DFT results

r2SCAN gives C_i in TaW7 [No. 123] a C binding energy (one added atom) of -1.16 eV, a relaxation volume of one C interstitial of 9.7 Å³ and a difference in total cell magnetic moment (with minus without one interstitial C atom) of 0.00 μ_B.

the study of a defect (r2SCAN, against HSE06's band edges) gives Mg_i in Ca3MgO4 [No. 65] a defect formation energy (DFE) with E_F at the center of the band gap, under defect-favoring growth conditions of 1.01 eV and an energy to form the interstitial from its elemental reservoir at a mid-gap Fermi level of 1.01 eV.